{"formula": "cubic SnTi₃", "sg": "Pm3̄m", "case": "gold incorporated on the tin sublattice (AuSn), substitution level 1/8", "xc": "DFT-PBEsol", "density of states within about 0.4 eV of the Fermi level [states/eV per atom]": 1.413}
{"formula": "trigonal ordered Ta₀.₅Nb₀.₅MoC", "sg": "P3m1", "case": "neutral carbon vacancy (VC) (next to 3 Mo and 3 Nb), 24-site supercell", "xc": "DFT (r2SCAN)", "density of states within about 0.4 eV of the Fermi level [states/eV per atom]": 0.510}
{"formula": "tetragonal Cu₂AgY₅", "sg": "I4/mcm", "case": "neutral yttrium vacancy (VY) (14-fold site), 32-site supercell", "xc": "DFT (r2SCAN)", "density of states within about 0.4 eV of the Fermi level [states/eV per atom]": 1.095}
{"formula": "tetragonal AuNbHf", "sg": "P4/nmm", "case": "neutral hafnium on the niobium site (HfNb), 24-site supercell", "xc": "DFT (r2SCAN)", "density of states within about 0.4 eV of the Fermi level [states/eV per atom]": 0.745}
{"formula": "monoclinic Sn₂Ga₃Co₅", "sg": "P2₁/m", "case": "neutral cobalt on the tin site (CoSn) (11-fold site), 40-site supercell", "xc": "DFT (r2SCAN)", "remark": "doubtful: the cells may be in different spin or electronic states, so their differences needn't come from the stated change", "density of states within about 0.4 eV of the Fermi level [states/eV per atom]": 0.705, "net spin moment of the cell [μB]": 22.77}
{"formula": "2H-tantalum(IV) selenide", "sg": "P6₃/mmc", "xc": "SCAN+rVV10", "density of states within about 0.4 eV of the Fermi level [states/eV per atom]": 0.651}
{"formula": "Ge4P5N3", "sg": "R3", "xc": "SCAN", "density of states within about 0.4 eV of the Fermi level [states/eV per atom]": 0.179}
{"formula": "orthorhombic ordered LaCuAl₂.₅Ga₀.₅", "sg": "Amm2", "xc": "DFT-PBEsol", "density of states within about 0.4 eV of the Fermi level [states/eV per atom]": 0.297, "shear modulus (Hill average) [GPa]": 58.62, "Young's modulus (Hill average) [GPa]": 144.1, "highest zone-centre vibration of the computed cell [cm⁻¹]": 340.2, "energy of mixing from LaCuGa3 and LaCuAl3 in the I4mm structure [meV/atom]": -20.99, "Poisson's ratio (Hill average)": 0.230}
{"formula": "hexagonal Bi₃Ga₃Zr₁₀", "sg": "P6̄2m", "xc": "DFT (LDA)", "density of states within about 0.4 eV of the Fermi level [states/eV per atom]": 0.682}
{"formula": "tetragonal Rh₃WMg₂", "sg": "P4/mmm", "xc": "HISS", "density of states within about 0.4 eV of the Fermi level [states/eV per atom]": 0.432}
{"formula": "MgRh2PdB", "sg": "P2/m", "xc": "v2-sregTM", "density of states within about 0.4 eV of the Fermi level [states/eV per atom]": 0.764}
{"formula": "triclinic Mo₃Ta₃Hf₂C₈", "sg": "P1", "case": "neutral molybdenum vacancy (VMo) (site 1 of 3), 32-site supercell", "xc": "DFT (r2SCAN)", "remark": "doubtful: the cells may differ in a second way, such as a distortion that only some of them made, so their differences needn't come from the stated change", "density of states within about 0.4 eV of the Fermi level [states/eV per atom]": 0.286}
{"formula": "tetragonal Cr₂As", "sg": "P4/nmm", "case": "vanadium incorporated on the chromium sublattice (9-fold site), substitution level 1/16", "xc": "DFT-PBEsol", "remark": "doubtful", "density of states within about 0.4 eV of the Fermi level [states/eV per atom]": 0.892, "spin polarisation near the Fermi level [%]": -15.81, "net spin moment of the cell [μB]": 5.323, "largest spin moment on one atom [μB]": 1.464}
{"formula": "hexagonal NiMg₂Te₃", "sg": "P6₃22", "xc": "DFT (LDA)", "remark": "not the ground state; doubtful", "density of states within about 0.4 eV of the Fermi level [states/eV per atom]": 0.494}
{"formula": "tetragonal Pt₂IrMn", "sg": "P4/mmm", "xc": "DFT-PBEsol", "density of states within about 0.4 eV of the Fermi level [states/eV per atom]": 0.878, "largest spin moment on one atom [μB]": 3.424}
{"formula": "tetragonal ZnRh₂Ta", "sg": "I4/mmm", "xc": "hybrid DFT (HSE06)", "density of states within about 0.4 eV of the Fermi level [states/eV per atom]": 0.246}
{"formula": "hexagonal Ga₄Ag₆Ca", "sg": "P6̄m2", "xc": "DFT-PBEsol", "density of states within about 0.4 eV of the Fermi level [states/eV per atom]": 0.350, "shear modulus (Hill average) [GPa]": 16.83, "Young's modulus (Hill average) [GPa]": 47.45, "elastic constant C11 [GPa]": 117.5, "elastic constant C12 [GPa]": 95.95, "elastic constant C13 [GPa]": 62.17}
{"formula": "A15 SnTa₃", "case": "yttrium incorporated on the tantalum sublattice (YTa), substitution level 1/24", "xc": "HSEsol", "density of states within about 0.4 eV of the Fermi level [states/eV per atom]": 0.718}
{"formula": "orthorhombic InSr₅Ge₂", "sg": "Fmmm", "case": "aluminum incorporated on the indium sublattice (AlIn), substitution level 1/4", "xc": "DFT (r2SCAN)", "density of states within about 0.4 eV of the Fermi level [states/eV per atom]": 0.720}
{"formula": "As3Se2", "sg": "R-3m", "case": "P substituting for As (3-fold site), 1 in 21", "xc": "r2SCAN+rVV10", "density of states within about 0.4 eV of the Fermi level [states/eV per atom]": 0.398}
{"formula": "tetragonal GaCu₂AuTe₄", "sg": "I4̄2m", "case": "neutral tellurium vacancy (VTe), 32-site supercell", "xc": "DFT-PBEsol", "density of states within about 0.4 eV of the Fermi level [states/eV per atom]": 0.480}
{"formula": "orthorhombic TiSc₃N₄", "sg": "Cmmm", "case": "neutral scandium vacancy (VSc) (site 2 of 2), 32-site supercell", "xc": "DFT-PBEsol", "density of states within about 0.4 eV of the Fermi level [states/eV per atom]": 0.093}
{"formula": "WRu12", "sg": "Im-3", "case": "Au substituting for Ru, 1 in 24", "xc": "DFT (r2SCAN)", "density of states within about 0.4 eV of the Fermi level [states/eV per atom]": 1.051}
{"formula": "BaAuO2", "sg": "P63/mmc", "case": "S substituting for O, 1 in 16", "xc": "TM", "density of states within about 0.4 eV of the Fermi level [states/eV per atom]": 1.108}
{"formula": "tetragonal Mo₄Nb", "sg": "I4/m", "case": "hafnium incorporated on the niobium sublattice (HfNb), substitution level 1/5", "xc": "HISS", "density of states within about 0.4 eV of the Fermi level [states/eV per atom]": 0.400}
{"formula": "tetragonal Pd₉Nb₂Sb", "sg": "P4/mmm", "case": "neutral palladium on the niobium site (PdNb), 24-site supercell", "xc": "DFT-PBEsol", "density of states within about 0.4 eV of the Fermi level [states/eV per atom]": 0.540}
{"formula": "Sc8Ge3BiTe4", "sg": "R-3m", "case": "neutral Sc vacancy (next to 1 Bi, 2 Ge and 3 Te), 32-atom cell", "xc": "DFT (r2SCAN)", "density of states within about 0.4 eV of the Fermi level [states/eV per atom]": 0.254}
{"formula": "hexagonal Ni₅Si", "sg": "P6̄2m", "xc": "DFT (r2SCAN)", "density of states within about 0.4 eV of the Fermi level [states/eV per atom]": 1.298}
{"formula": "tetragonal Au₄Pt", "sg": "I4/m", "case": "neutral gold vacancy (VAu), 30-site supercell", "xc": "OFR2", "density of states within about 0.4 eV of the Fermi level [states/eV per atom]": 0.380}
{"formula": "tetragonal Ni₃PdFe₅Mn", "sg": "P4mm", "xc": "DFT (r2SCAN)", "density of states within about 0.4 eV of the Fermi level [states/eV per atom]": 0.657, "spin polarisation near the Fermi level [%]": -54.47, "largest spin moment on one atom [μB]": 3.575}
{"formula": "A15 IrMo₃", "case": "rhenium incorporated on the iridium sublattice (ReIr), substitution level 1/8", "xc": "DFT-PBEsol", "density of states within about 0.4 eV of the Fermi level [states/eV per atom]": 1.023}
{"formula": "orthorhombic TlLi₂", "sg": "Cmcm", "xc": "DFT-PBEsol", "density of states within about 0.4 eV of the Fermi level [states/eV per atom]": 0.290}